1. zinc-blende InP (space group F-43m): GW (G0W0 from PBEsol) theoretical smallest valence-to-conduction band gap at the same k-point 1.142 eV; vs lab value: band gap 1.35 eV (sphalerite, at Γ)